Simulation summary

Compound  Space group  Case  Functional  Work function [eV]
orthorhombic Sc$_6$Cu$_5$Zn  Cmmm, No. 65  (010) surface, 13.7 Å slab  HSE06 hybrid DFT  3.64